Simulation summary

interstitial C near the interfaces of SiO2 on 4H-SiC(0001) and (000-1), 2.2 Å into the amorphous SiO2 from interface 2, the C face, (000-1), of 4H-SiC against SiO2, bonded to 2 O + 1 Si at charge +2, bonded to 1 O + 2 Si at charge -2 by TASK (remark: one site in one model; a metastable level in HSE06; includes a wider rearrangement of the stack; the same calculation in HSE06 missed its lab check) -> (+1/0) charge transition level above the VBM of 4H-SiC 0.50 eV